Compound; Symmetry; Functional; Remark; Result
NbCu2; P6/mmm; MACE-MPA-0 (machine-learned potential); -; "shear modulus (Hill average) 59.84 GPa; Young's modulus (Hill average) 161.7 GPa; elastic constant C11 294.4 GPa; elastic constant C12 119.5 GPa; elastic constant C13 128.2 GPa; elastic constant C33 289.4 GPa"
Mo2Al; I4/mmm; PBEsol+DMFT; -; "largest lasting moment of a d shell in the paramagnet 0.141 μB; largest instantaneous moment of a d shell 1.750 μB; mass enhancement of the quasiparticles 1.136"
Sr5In; R32; HSE12; doubtful: the average over energy may be far from the value at the Fermi level itself, and can even change the other way; density of states within about 0.2 eV of the Fermi level 0.918 states/eV per atom
BeCdGe2P4; I-4; DFT (LDA); doubtful; mean electron mass 0.40 m_e